Relaxed structures from a DFT study of B on S's site in Zn4SeS3 (P-43m)

They can include metastable forms and reference structures, such as a clean host or a free molecule. Learned potentials proposed many of the starting structures, and made any amorphous part.

A periodic cell (BS17Se6Zn24, charge +4, atomic moments summing to 0.5 μB), relaxed in r2SCAN with forces of up to 0.17 eV/Å left:
48
Lattice="-5.4591 -5.4591 5.4591 -5.4591 5.4591 5.4591 -5.4591 0 -10.9182" pbc="T T T"
Zn -7.418 1.156 -6.698
Se -5.336 0.431 -5.751
S -8.108 -2.634 -5.634
S -8.383 2.78 -5.493
Zn -9.258 -4.201 -4.509
Zn -9.645 1.382 -4.069
Zn -7.03 -1.573 -3.931
Zn -4.097 1.395 -3.783
S -8.253 -0.029 -2.814
S -10.956 2.775 -2.793
S -2.731 -0.025 -2.73
S -5.564 2.751 -2.707
Zn -12.294 1.376 -1.544
Zn -9.473 -1.438 -1.429
Zn -4.036 -1.383 -1.388
Zn -6.981 1.387 -1.42
Zn -9.606 4.016 -1.445
B -9.378 -3.84 -1.25
S -8.23 -2.897 -0.052
Se -10.943 -0.053 -0.122
Se -5.545 -0.014 -0.105
S -8.255 2.78 -0.085
Zn -12.063 -1.773 1.005
Zn -1.442 -1.396 1.347
Zn -9.509 1.379 1.273
Zn -4.211 1.437 1.302
Zn -6.924 4.071 1.334
Zn -6.689 -1.149 1.606
S -2.863 -0.008 2.578
S -10.821 2.81 2.588
S -5.515 -2.753 2.681
S -8.267 0.04 2.696
S -5.554 2.736 2.658
S -13.93 0.509 2.963
Zn -4.152 -1.402 3.947
Zn -4.229 4.111 3.94
Zn -6.903 -4.032 4.008
Zn -9.581 -1.354 3.999
Zn -6.917 1.445 4.024
Zn -11.996 1.488 4.002
Se -5.527 -5.404 5.44
S -8.299 -2.773 5.352
Se -10.928 -0.007 5.448
Se -5.5 -0.021 5.402
S -8.214 2.736 5.44
Zn -7.305 -1.089 6.459
Zn -9.551 1.439 6.807
S -8.266 0.023 8.173

A periodic cell (BS17Se6Zn24, charge +5), relaxed in HSE06:
48
Lattice="-5.4591 -5.4591 5.4591 -5.4591 5.4591 5.4591 -5.4591 0 -10.9182" pbc="T T T"
S -7.933 0.31 -8.406
Zn -9.791 -1.758 -6.491
Zn -7.062 1.249 -6.424
Se -5.36 0.029 -5.454
S -8.026 -2.652 -5.426
Se -10.853 0.068 -5.444
S -8.248 2.817 -5.357
Se -11.029 -5.181 -5.213
Zn -8.959 -4.273 -4.206
Zn -6.681 -1.343 -3.951
Zn -12.217 3.817 -4.041
Zn -9.49 1.399 -3.931
S -8.087 0.036 -2.739
S -2.739 0.006 -2.741
S -10.836 2.738 -2.654
S -5.41 2.698 -2.724
S -13.687 0.109 -2.599
Zn -4.016 -1.37 -1.378
Zn -12.184 1.421 -1.356
Zn -6.817 1.46 -1.363
Zn -9.443 4.074 -1.374
Zn -6.713 -4.016 -1.336
Zn -9.095 -1.083 -1.072
S -8.086 -2.751 0.038
Se -10.883 -0.022 0.025
Se -5.434 0.015 -0.013
S -8.164 2.74 -0.002
B -1.646 1.16 1.136
Zn -9.462 -4.004 1.407
Zn -6.832 -1.339 1.39
Zn -9.485 1.458 1.39
Zn -6.915 4.102 1.355
Zn -12.22 -1.422 1.453
Zn -4.397 1.491 1.463
S -5.402 -2.658 2.688
S -8.123 0.049 2.707
S -13.494 -0.03 2.837
S -10.825 2.737 2.774
S -5.564 2.847 2.824
Zn -9.773 -1.077 3.729
Zn -6.783 -4.078 3.753
Zn -3.889 3.882 3.89
Zn -6.898 1.422 4.086
Se -10.835 -0.017 5.535
S -8.166 2.755 5.484
S -7.94 -2.929 5.738
Zn -7.115 -0.948 6.691
Zn -9.494 1.458 6.848

A periodic cell (BS17Se6Zn24, charge +4, net moment 1 μB), relaxed in HSE06:
48
Lattice="-5.4591 -5.4591 5.4591 -5.4591 5.4591 5.4591 -5.4591 0 -10.9182" pbc="T T T"
Zn -9.766 -1.728 -6.514
Zn -7.083 1.248 -6.543
Se -5.386 0.057 -5.472
S -8.033 -2.668 -5.424
Se -10.862 0.048 -5.413
S -8.23 2.811 -5.381
Se -11.018 -5.221 -5.251
Zn -9.043 -4.303 -4.246
Zn -6.692 -1.342 -3.979
Zn -9.487 1.423 -3.954
Zn -12.249 3.882 -4.039
S -8.095 0.039 -2.747
S -2.736 0.004 -2.743
S -10.85 2.753 -2.671
S -13.662 0.074 -2.616
Zn -6.727 -4.018 -1.355
Zn -4.014 -1.371 -1.373
Zn -12.195 1.422 -1.376
Zn -6.822 1.459 -1.366
Zn -9.461 4.089 -1.375
Zn -9.106 -1.089 -1.083
S -8.089 -2.75 0.038
Se -10.884 -0.016 0.023
Se -5.447 0.012 -0.014
S -8.168 2.747 -0.003
B -1.444 1.378 1.342
Zn -9.471 -4.017 1.402
Zn -12.237 -1.419 1.446
Zn -6.817 -1.356 1.404
Zn -9.48 1.451 1.395
Zn -4.327 1.466 1.447
Zn -6.899 4.087 1.373
S -2.491 0.286 2.49
S -10.872 -2.754 2.733
S -5.406 -2.688 2.703
S -8.12 0.04 2.717
S -13.512 -0.016 2.82
S -10.831 2.744 2.763
S -5.539 2.816 2.81
Zn -6.822 -4.065 3.83
Zn -9.745 -1.107 3.771
Zn -3.968 3.958 3.964
Zn -6.874 1.414 4.099
Se -10.848 -0.007 5.532
S -8.165 2.746 5.482
S -7.958 -2.942 5.706
Zn -7.095 -1.081 6.708
Zn -9.472 1.437 6.863

A periodic cell (BS17Se6Zn24, charge +3), relaxed in HSE06 with forces of up to 0.15 eV/Å left:
48
Lattice="-5.4591 -5.4591 5.4591 -5.4591 5.4591 5.4591 -5.4591 0 -10.9182" pbc="T T T"
Se -5.538 0.073 -10.831
Zn -6.906 -1.386 -9.459
Zn -9.5 -1.598 -6.84
Zn -7.244 1.07 -6.55
S -8.188 2.892 -5.611
S -8.019 -2.821 -5.538
Se -5.374 0.049 -5.538
Se -10.578 -0.491 -4.814
Zn -9.142 -4.359 -4.322
Zn -6.644 -1.503 -4.191
Zn -9.535 1.735 -4.207
Zn -4.057 1.355 -3.961
B -9.476 -0.971 -3.192
S -8.057 0.19 -3.111
S -10.939 2.739 -2.753
S -2.761 -0.067 -2.684
S -5.521 2.655 -2.717
Zn -12.178 1.262 -1.465
Zn -6.833 -4.068 -1.376
Zn -4.102 -1.424 -1.37
Zn -9.5 4.012 -1.443
Zn -9.554 -1.773 -1.342
Zn -6.867 1.42 -1.289
Se -10.827 -0.125 -0.049
Se -5.537 -0.067 0.009
S -8.258 2.7 0.013
S -8.175 -2.844 0.08
Zn -12.247 -1.422 1.406
Zn -6.916 -1.417 1.437
Zn -9.542 1.322 1.4
Zn -4.205 1.347 1.427
Zn -6.93 4.048 1.386
S -10.901 2.684 2.734
S -5.543 -2.734 2.792
S -13.571 -0.063 2.763
S -8.241 -0.073 2.797
S -2.882 -0.063 2.761
S -5.533 2.706 2.766
Zn -7.179 1.617 3.876
Zn -4.237 4.147 4.029
Zn -6.928 -4.08 4.058
Zn -9.643 -1.455 4.074
S -8.32 -2.825 5.461
Se -10.959 -0.028 5.49
S -8.231 2.731 5.543
Zn -7.354 -1.216 6.652
Zn -9.646 1.435 6.878
S -8.3 0.06 8.225

A periodic cell (BS17Se6Zn24, charge +2, net moment 1 μB), relaxed in HSE06 with forces of up to 0.15 eV/Å left:
48
Lattice="-5.4591 -5.4591 5.4591 -5.4591 5.4591 5.4591 -5.4591 0 -10.9182" pbc="T T T"
Zn -6.802 -1.313 -9.513
Zn -9.468 -1.603 -6.869
Zn -7.234 1.081 -6.568
S -7.94 -2.816 -5.646
Se -5.347 0.079 -5.564
S -8.245 2.804 -5.519
Se -10.847 -5.198 -5.228
Se -10.623 -0.583 -4.886
Zn -6.63 -1.502 -4.25
Zn -9.475 1.501 -4.083
Zn -9.271 -3.617 -3.872
B -9.595 -1.473 -3.351
S -8.159 -0.174 -3.007
S -10.888 2.724 -2.792
S -5.591 2.651 -2.762
S -2.742 -0.05 -2.689
Zn -12.163 1.257 -1.526
Zn -9.472 4.059 -1.497
Zn -6.838 -4.081 -1.395
Zn -4.084 -1.42 -1.378
Zn -9.663 -1.776 -1.311
Zn -6.922 1.353 -1.347
Se -10.853 -0.114 -0.04
Se -5.533 -0.053 0.001
S -8.242 2.707 -0.021
S -8.163 -2.811 0.061
Zn -12.344 -1.356 1.393
Zn -6.892 -1.426 1.432
Zn -9.529 1.335 1.383
Zn -4.209 1.375 1.445
Zn -6.91 4.046 1.38
Zn -9.504 -4.073 1.488
S -2.852 -0.045 2.727
S -13.637 0.061 2.698
S -10.877 2.686 2.721
S -5.529 -2.762 2.772
S -8.237 -0.074 2.786
S -5.508 2.754 2.816
Zn -7.165 1.612 3.877
Zn -9.68 -1.477 4.03
Zn -6.862 -4.132 4.111
Zn -4.227 4.207 4.178
S -8.358 -2.844 5.411
Se -10.938 -0.022 5.478
S -8.19 2.753 5.547
Zn -7.397 -1.229 6.6
Zn -9.603 1.429 6.88
S -8.296 0.009 8.225

A periodic cell (BS17Se6Zn24, charge +1), relaxed in HSE06:
48
Lattice="-5.4591 -5.4591 5.4591 -5.4591 5.4591 5.4591 -5.4591 0 -10.9182" pbc="T T T"
Zn -6.641 1.323 -7.186
S -8.057 -2.661 -5.562
S -8.156 2.616 -5.635
Se -10.868 0 -5.454
Se -5.548 0.03 -5.31
Zn -9.258 -4.231 -4.542
Zn -9.436 1.42 -4.078
Zn -6.878 -1.39 -3.934
S -10.858 2.772 -2.792
S -8.229 0.012 -2.691
S -2.725 -0.033 -2.68
S -5.494 2.713 -2.704
S -8.847 -4.766 -2.354
B -10.196 -3.455 -2.134
Zn -9.496 -1.596 -1.563
Zn -12.218 1.401 -1.503
Zn -4.085 -1.413 -1.38
Zn -6.926 1.403 -1.368
Zn -9.682 4.096 -1.289
Zn -6.897 -3.875 -1.245
Se -10.863 -0.021 -0.096
Se -5.481 0.015 -0.012
S -8.248 2.769 -0.015
S -8.172 -2.633 0.219
Zn -11.979 -1.803 0.969
Zn -9.544 1.394 1.397
Zn -4.088 1.39 1.379
Zn -6.899 4.058 1.398
Zn -9.475 -4.09 1.466
Zn -6.832 -1.305 1.497
S -2.747 -0.014 2.672
S -5.479 2.72 2.692
S -5.447 -2.704 2.752
S -8.204 0.063 2.775
S -10.938 2.698 2.764
Zn -6.858 -4.037 4.01
Zn -4.036 -1.387 4.021
Zn -9.579 -1.345 4.01
Zn -4.058 4 4.002
Zn -6.843 1.434 4.076
S -8.242 -2.738 5.401
Se -10.987 0.008 5.441
Se -5.487 5.414 5.388
S -8.201 2.719 5.467
Zn -7.181 -1.113 6.546
Zn -9.591 1.429 6.83
Zn -6.884 4.043 6.853
S -8.226 0.035 8.187

A periodic cell (BS17Se6Zn24, net moment 1 μB), relaxed in HSE06 with forces of up to 0.14 eV/Å left:
48
Lattice="-5.4591 -5.4591 5.4591 -5.4591 5.4591 5.4591 -5.4591 0 -10.9182" pbc="T T T"
Zn -6.875 -1.352 -9.471
Zn -7.015 1.72 -7.061
Zn -9.534 -1.406 -6.797
Se -5.48 0.221 -5.694
S -8.077 -2.713 -5.512
S -8.291 2.744 -5.425
Se -10.917 -5.322 -5.313
Se -11.005 -0.217 -5.255
Zn -6.767 -1.29 -4.193
Zn -9.561 1.33 -4.038
Zn -9.4 -3.806 -3.946
Zn -12.482 -1.723 -3.836
S -8.141 -0.036 -2.774
S -5.465 2.713 -2.768
B -10.83 -2.738 -2.736
S -13.695 -0.055 -2.68
S -2.738 -0.01 -2.737
S -10.916 2.731 -2.734
Zn -9.394 -1.638 -1.544
Zn -9.505 4.119 -1.461
Zn -4.055 -1.433 -1.413
Zn -12.266 1.328 -1.423
Zn -6.871 1.402 -1.425
Se -10.825 -0.124 -0.119
S -8.098 -2.771 0.009
Se -5.49 -0.027 -0.026
S -8.209 2.747 -0.041
Zn -12.298 -1.396 1.339
Zn -9.507 1.348 1.333
Zn -9.508 -4.064 1.356
Zn -6.841 -1.41 1.427
Zn -4.16 1.373 1.418
Zn -6.87 4.022 1.414
S -10.891 2.746 2.632
S -13.585 0.03 2.678
S -8.188 -0.015 2.744
S -5.457 -2.741 2.765
S -2.802 0.029 2.764
S -5.514 2.698 2.824
Zn -9.548 -1.414 4.041
Zn -12.241 1.39 4.026
Zn -6.877 -4.072 4.088
Zn -6.871 1.305 4.179
Zn -4.174 4.127 4.159
S -8.286 -2.785 5.456
Se -10.903 -0.02 5.481
S -8.183 2.735 5.502
Zn -9.513 1.388 6.892

A periodic cell (BS17Se6Zn24, charge -1, net moment 2 μB), relaxed in HSE06:
48
Lattice="-5.4591 -5.4591 5.4591 -5.4591 5.4591 5.4591 -5.4591 0 -10.9182" pbc="T T T"
Zn -6.853 -1.356 -9.502
Zn -6.89 1.639 -7.093
Zn -9.535 -1.394 -6.796
Se -5.49 0.107 -5.583
S -8.139 -2.732 -5.469
S -8.238 2.726 -5.462
Se -10.999 -0.1 -5.355
Se -10.884 -5.351 -5.344
Zn -6.806 -1.339 -4.143
Zn -9.541 1.362 -4.076
Zn -9.482 -3.822 -3.831
Zn -12.349 -1.626 -3.817
S -8.149 -0.003 -2.765
B -10.917 -2.737 -2.737
S -2.729 -0.001 -2.736
S -10.917 2.725 -2.736
Zn -9.486 -1.628 -1.648
Zn -6.829 -4.071 -1.415
Zn -4.057 -1.415 -1.415
Zn -12.291 1.362 -1.39
Zn -6.862 1.408 -1.428
Zn -9.522 4.1 -1.426
Zn -15.029 -1.336 -1.326
Se -10.832 -0.102 -0.111
S -8.147 -2.742 -0.013
Se -5.474 -0.008 -0.019
S -8.192 2.74 -0.019
Zn -9.517 -4.071 1.348
Zn -12.3 -1.397 1.328
Zn -9.531 1.354 1.337
Zn -6.856 -1.412 1.402
Zn -4.088 1.386 1.405
Zn -6.856 4.043 1.409
S -10.908 -2.731 2.7
S -13.593 -0.012 2.704
S -8.189 0 2.724
S -2.78 -0.008 2.746
S -10.9 2.728 2.676
S -5.466 -2.733 2.752
S -5.472 2.724 2.776
Zn -6.859 -4.073 4.103
Zn -9.518 -1.411 4.051
Zn -6.845 1.351 4.113
S -8.227 -2.744 5.464
Se -10.905 -0.008 5.465
S -8.18 2.738 5.47
Zn -9.515 1.407 6.877
S -8.224 0.003 8.216

A periodic cell (BS17Se6Zn24, charge -3), relaxed in HSE06 with forces of up to 0.10 eV/Å left:
48
Lattice="-5.4591 -5.4591 5.4591 -5.4591 5.4591 5.4591 -5.4591 0 -10.9182" pbc="T T T"
Zn -6.839 -1.366 -9.525
Zn -6.628 1.577 -7.068
Zn -9.505 -1.386 -6.815
S -8.206 -2.76 -5.467
S -8.179 2.701 -5.47
Se -5.487 -0.036 -5.43
Zn -6.928 -1.41 -4.06
Zn -9.495 1.399 -4.078
Zn -9.742 -3.882 -3.858
Zn -12.073 -1.582 -3.848
B -10.915 -2.746 -2.735
S -5.489 -2.725 -2.691
S -8.189 0.016 -2.706
S -2.732 -0.029 -2.739
S -10.922 2.716 -2.74
Zn -9.761 -1.586 -1.614
Zn -6.943 -4.066 -1.399
Zn -14.906 -1.401 -1.413
Zn -4.075 -1.401 -1.392
Zn -12.329 1.4 -1.382
Zn -6.866 1.412 -1.44
Zn -9.539 4.085 -1.408
S -8.187 -2.71 0.025
Se -16.338 -0.029 -0.035
Se -10.886 0.018 0.005
Se -5.474 0.014 0.001
S -8.181 2.74 0.006
Zn -12.335 -1.394 1.348
Zn -9.521 -4.078 1.35
Zn -6.868 -1.422 1.41
Zn -9.56 1.427 1.401
Zn -3.976 1.384 1.384
Zn -6.834 4.057 1.391
S -10.904 -2.726 2.704
S -13.638 -0.045 2.72
S -8.192 0.026 2.719
S -2.735 -0.04 2.734
S -5.42 2.723 2.687
S -5.468 -2.733 2.751
Zn -9.504 -1.42 4.046
Zn -6.819 1.42 4.046
Zn -6.857 -4.086 4.099
S -8.185 -2.716 5.425
Se -10.916 0.015 5.437
S -8.191 2.728 5.449
Se -5.483 0.029 5.452
Zn -9.516 1.403 6.889
S -8.175 0.027 8.158

A periodic cell (BS17Se6Zn24, charge -2, net moment 1 μB), relaxed in HSE06:
48
Lattice="-5.4591 -5.4591 5.4591 -5.4591 5.4591 5.4591 -5.4591 0 -10.9182" pbc="T T T"
Zn -6.843 -1.338 -9.5
S -8.156 0.045 -8.155
Zn -6.75 1.787 -6.956
Zn -9.486 -1.348 -6.845
S -8.12 -2.72 -5.535
Se -5.509 0.049 -5.507
Se -10.869 -5.415 -5.429
S -8.256 2.744 -5.405
Zn -6.871 -1.362 -4.085
Zn -9.629 -3.696 -3.995
Zn -12.211 -1.774 -3.961
Zn -9.53 1.335 -4.044
S -5.477 2.725 -2.753
B -10.895 -2.733 -2.738
S -5.464 -2.727 -2.732
S -8.219 -0.058 -2.692
S -2.735 -0.035 -2.737
S -10.917 2.725 -2.742
Zn -9.644 -1.762 -1.471
Zn -6.895 -4.079 -1.419
Zn -14.967 -1.361 -1.39
Zn -4.067 -1.417 -1.386
Zn -12.29 1.338 -1.425
Zn -6.9 1.384 -1.447
Zn -9.538 4.117 -1.426
Se -10.863 -0.054 -0.033
Se -5.48 0.007 -0.009
S -8.197 2.745 -0.019
S -8.131 -2.764 0.072
Zn -9.537 -4.097 1.375
Zn -12.35 -1.354 1.382
Zn -6.839 -1.406 1.434
Zn -9.548 1.397 1.366
Zn -4.033 1.369 1.403
Zn -6.847 4.04 1.391
S -13.678 0.035 2.69
S -8.191 0.022 2.726
S -5.449 2.717 2.729
S -5.438 -2.739 2.752
Zn -9.537 -1.405 4.027
Zn -6.847 -4.1 4.073
Zn -6.827 1.384 4.095
S -8.243 -2.769 5.386
Se -5.511 -0.06 5.503
Se -10.914 0.009 5.452
S -8.176 2.734 5.477
Zn -9.486 1.377 6.895
S -8.15 -0.052 8.144

A periodic cell (BS17Se6Zn24, charge -1), relaxed in HSE06:
48
Lattice="-5.4591 -5.4591 5.4591 -5.4591 5.4591 5.4591 -5.4591 0 -10.9182" pbc="T T T"
Zn -6.84 -1.316 -9.485
S -8.136 0.115 -8.145
Zn -9.467 -1.321 -6.864
Zn -6.824 1.88 -6.889
S -8.067 -2.691 -5.574
Se -5.508 0.126 -5.557
Se -10.869 -5.347 -5.385
Se -10.982 -0.121 -5.384
S -8.304 2.77 -5.364
Zn -9.551 -3.6 -4.062
Zn -6.829 -1.325 -4.111
Zn -4.079 1.361 -4.055
Zn -12.284 -1.861 -4.038
Zn -9.554 1.304 -4.02
S -13.596 -0.107 -2.779
S -5.511 2.723 -2.756
B -10.895 -2.726 -2.741
S -8.235 -0.111 -2.692
S -2.731 -0.044 -2.736
S -10.915 2.73 -2.739
Zn -12.271 1.304 -1.451
Zn -6.844 -4.079 -1.424
Zn -9.564 -1.847 -1.406
Zn -4.06 -1.432 -1.388
Zn -15.007 -1.329 -1.366
Zn -6.917 1.363 -1.44
Zn -9.536 4.142 -1.443
Se -10.848 -0.106 -0.069
Se -5.479 -0.007 -0.014
S -8.211 2.753 -0.044
S -8.094 -2.801 0.099
Zn -9.53 1.378 1.339
Zn -6.818 -1.399 1.447
Zn -12.363 -1.323 1.398
Zn -4.079 1.373 1.411
Zn -6.854 4.025 1.386
S -8.188 0.014 2.728
S -13.695 0.107 2.677
S -10.907 2.733 2.686
S -5.404 -2.737 2.752
S -5.468 2.72 2.767
Zn -6.84 -4.101 4.043
Zn -9.559 -1.399 4.011
Zn -6.842 1.366 4.125
S -8.28 -2.805 5.356
Se -10.905 -0.004 5.461
S -8.163 2.747 5.498
Zn -9.465 1.361 6.891

A periodic cell (BS17Se6Zn24, charge +1, net moment 2 μB), relaxed in HSE06 with forces of up to 0.13 eV/Å left:
48
Lattice="-5.4591 -5.4591 5.4591 -5.4591 5.4591 5.4591 -5.4591 0 -10.9182" pbc="T T T"
S -8.1 0.085 -8.233
Zn -6.582 1.414 -6.976
S -8.103 -2.669 -5.589
S -8.158 2.628 -5.592
Se -10.847 0.022 -5.497
Se -5.522 -0.013 -5.295
Zn -9.64 -3.844 -4.425
Zn -6.921 -1.435 -3.967
Zn -9.458 1.385 -4.044
S -10.873 2.759 -2.787
S -8.28 -0.081 -2.675
S -2.732 -0.05 -2.707
S -5.525 2.697 -2.696
S -8.74 -4.899 -2.407
B -10.067 -3.569 -2.323
Zn -12.263 1.402 -1.497
Zn -9.579 -1.652 -1.435
Zn -4.083 -1.427 -1.389
Zn -6.951 1.343 -1.378
Zn -6.894 -3.921 -1.251
Zn -9.649 4.071 -1.292
Se -10.895 -0.019 -0.08
Se -5.463 0.016 -0.009
S -8.235 2.737 -0.009
S -8.181 -2.657 0.199
Zn -12.06 -1.723 1.066
Zn -1.389 -1.371 1.378
Zn -9.541 1.391 1.405
Zn -4.055 1.402 1.38
Zn -6.881 4.038 1.392
Zn -9.495 -4.089 1.469
Zn -6.824 -1.316 1.482
S -5.422 -2.69 2.746
S -5.452 2.72 2.698
S -8.203 0.043 2.765
S -10.952 2.689 2.756
Zn -6.848 -4.061 3.98
Zn -9.583 -1.366 4.006
Zn -3.97 -1.331 3.963
Zn -6.849 1.446 4.059
S -8.225 -2.744 5.37
Se -10.964 0.002 5.451
S -8.177 2.739 5.471
Zn -7.16 -1.109 6.491
Zn -9.57 1.44 6.825
S -8.205 0.017 8.15
Zn -9.494 -1.434 9.461
Se -10.922 -0.023 10.818

A periodic cell (BS17Se6Zn24, net moment 3 μB), relaxed in HSE06 with forces of up to 0.12 eV/Å left:
48
Lattice="-5.4591 -5.4591 5.4591 -5.4591 5.4591 5.4591 -5.4591 0 -10.9182" pbc="T T T"
S -8.177 0.016 -8.183
Zn -9.514 -1.394 -6.855
Zn -6.792 1.47 -6.934
Zn -9.524 4.072 -6.833
Se -5.457 0.023 -5.49
S -8.178 2.719 -5.477
Se -10.925 -5.433 -5.429
S -8.207 -2.738 -5.447
Se -10.923 -0.03 -5.432
Zn -6.861 -1.39 -4.087
Zn -9.511 1.388 -4.067
Zn -9.59 -3.989 -3.984
Zn -12.255 -1.477 -3.981
B -10.921 -2.735 -2.732
S -13.638 -0.026 -2.724
S -8.203 -0.03 -2.737
S -2.734 -0.006 -2.733
S -10.922 2.716 -2.732
S -5.468 2.724 -2.73
Zn -9.589 -1.48 -1.481
Zn -6.857 -4.061 -1.41
Zn -4.065 -1.412 -1.406
Zn -12.328 1.389 -1.391
Zn -6.87 1.383 -1.405
Zn -9.519 4.056 -1.409
S -8.203 -2.733 -0.027
Se -10.916 -0.033 -0.028
Se -5.463 -0.008 -0.005
S -8.19 2.724 -0.006
Zn -9.517 -4.058 1.392
Zn -12.331 -1.396 1.392
Zn -6.864 -1.413 1.388
Zn -1.406 -1.401 1.406
Zn -9.514 1.377 1.381
Zn -4.069 1.395 1.406
Zn -6.857 4.047 1.407
S -5.456 -2.738 2.729
S -13.663 0.012 2.723
S -8.193 -0.02 2.728
S -10.916 2.723 2.702
S -5.465 2.72 2.756
Zn -6.868 -4.062 4.065
Zn -9.52 -1.413 4.072
Zn -6.87 1.375 4.076
S -8.178 -2.736 5.484
Se -10.925 -0.007 5.457
S -8.192 2.721 5.464
Zn -9.516 1.38 6.861

A periodic cell (BS17Se6Zn24, charge +5), relaxed in DD-RSH-CAM:
48
Lattice="-5.4591 -5.4591 5.4591 -5.4591 5.4591 5.4591 -5.4591 0 -10.9182" pbc="T T T"
S -7.944 0.311 -8.418
Zn -9.772 -1.738 -6.507
Zn -7.063 1.268 -6.438
Se -5.363 0.04 -5.47
S -8.017 -2.638 -5.425
Se -10.849 0.071 -5.445
S -8.256 2.831 -5.352
Se -11.03 -5.169 -5.211
Zn -8.964 -4.254 -4.193
Zn -6.666 -1.341 -3.955
Zn -12.218 3.824 -4.037
Zn -9.49 1.403 -3.933
S -8.09 0.028 -2.75
S -2.741 0.006 -2.74
S -10.834 2.742 -2.65
S -5.407 2.685 -2.718
S -13.687 0.118 -2.586
Zn -4.014 -1.375 -1.377
Zn -6.822 1.447 -1.366
Zn -9.44 4.077 -1.373
Zn -12.181 1.426 -1.348
Zn -9.111 -1.104 -1.093
S -8.086 -2.762 0.031
Se -10.888 -0.038 0.02
Se -5.432 0.013 -0.015
S -8.169 2.729 -0.005
B -1.657 1.157 1.128
Zn -9.463 -4.011 1.402
Zn -6.834 -1.343 1.38
Zn -9.487 1.442 1.387
Zn -6.924 4.099 1.352
Zn -12.219 -1.429 1.463
Zn -4.409 1.5 1.465
S -5.398 -2.645 2.68
S -8.118 0.041 2.708
S -13.487 -0.028 2.843
S -10.819 2.727 2.774
S -5.575 2.859 2.833
Zn -6.784 -4.067 3.749
Zn -9.754 -1.101 3.745
Zn -3.916 3.912 3.914
Zn -12.158 1.43 4.133
Zn -6.897 1.419 4.087
Se -10.818 -0.035 5.548
S -8.164 2.754 5.485
S -7.945 -2.932 5.732
Zn -7.109 -0.951 6.701
Zn -9.49 1.46 6.853

A periodic cell (BS17Se6Zn24, charge +4, net moment 1 μB), relaxed in DD-RSH-CAM:
48
Lattice="-5.4591 -5.4591 5.4591 -5.4591 5.4591 5.4591 -5.4591 0 -10.9182" pbc="T T T"
Zn -7.071 1.284 -6.565
Zn -9.74 -1.699 -6.541
Se -5.391 0.07 -5.489
S -8.025 -2.654 -5.425
Se -10.859 0.046 -5.412
S -8.237 2.826 -5.381
Se -11.019 -5.206 -5.247
Zn -9.052 -4.273 -4.224
Zn -6.679 -1.338 -3.984
Zn -9.486 1.428 -3.959
Zn -12.252 3.889 -4.039
S -8.1 0.032 -2.759
S -2.738 0.002 -2.744
S -5.409 2.694 -2.72
S -10.849 2.757 -2.671
S -13.661 0.076 -2.603
Zn -4.012 -1.375 -1.373
Zn -12.192 1.425 -1.37
Zn -6.828 1.448 -1.372
Zn -9.46 4.092 -1.375
Zn -9.125 -1.113 -1.107
S -8.091 -2.761 0.031
Se -10.887 -0.031 0.018
Se -5.449 0.008 -0.018
S -8.174 2.737 -0.006
B -1.46 1.38 1.34
Zn -9.472 -4.024 1.397
Zn -6.82 -1.362 1.395
Zn -9.481 1.434 1.394
Zn -4.341 1.473 1.445
Zn -6.906 4.081 1.37
Zn -12.236 -1.425 1.454
S -2.506 0.286 2.483
S -5.401 -2.68 2.697
S -8.115 0.029 2.719
S -13.508 -0.013 2.825
S -10.826 2.736 2.762
S -5.547 2.824 2.819
Zn -6.823 -4.059 3.828
Zn -9.718 -1.139 3.797
Zn -4.003 3.994 3.994
Zn -12.172 1.43 4.113
Zn -6.872 1.407 4.101
Se -10.834 -0.024 5.542
S -8.164 2.743 5.483
S -7.966 -2.942 5.701
Zn -7.073 -1.094 6.735
Zn -9.468 1.434 6.868

A periodic cell (BS17Se6Zn24, charge +3), relaxed in DD-RSH-CAM:
48
Lattice="-5.4591 -5.4591 5.4591 -5.4591 5.4591 5.4591 -5.4591 0 -10.9182" pbc="T T T"
Se -5.537 0.085 -10.796
Zn -6.91 -1.381 -9.45
Zn -9.506 -1.594 -6.836
Zn -7.24 1.097 -6.568
Se -5.376 0.07 -5.573
S -8.176 2.927 -5.622
S -8.001 -2.796 -5.533
Se -10.607 -0.47 -4.837
Zn -9.159 -4.302 -4.293
Zn -6.618 -1.481 -4.189
Zn -9.537 1.75 -4.232
Zn -4.053 1.342 -3.964
B -9.495 -0.98 -3.24
S -8.083 0.178 -3.121
S -10.929 2.75 -2.75
S -2.75 -0.069 -2.673
S -5.529 2.635 -2.724
Zn -12.171 1.268 -1.464
Zn -6.827 -4.083 -1.366
Zn -9.577 -1.813 -1.362
Zn -4.095 -1.435 -1.365
Zn -9.487 4.015 -1.438
Zn -6.888 1.391 -1.301
Se -10.811 -0.138 -0.072
Se -5.537 -0.073 0.004
S -8.258 2.68 0.02
S -8.17 -2.843 0.079
Zn -12.236 -1.411 1.402
Zn -6.918 -1.412 1.433
Zn -9.54 1.301 1.409
Zn -4.21 1.342 1.427
Zn -6.928 4.04 1.386
S -10.9 2.672 2.74
S -5.551 -2.728 2.793
S -13.573 -0.053 2.754
S -8.235 -0.082 2.815
S -2.886 -0.061 2.765
S -5.531 2.705 2.774
Zn -7.143 1.582 3.912
Zn -4.254 4.168 4.037
Zn -6.922 -4.084 4.068
Zn -9.652 -1.47 4.07
S -8.331 -2.835 5.461
Se -10.94 -0.04 5.505
S -8.221 2.723 5.549
Zn -7.369 -1.219 6.656
Zn -9.646 1.442 6.885
S -8.302 0.067 8.235
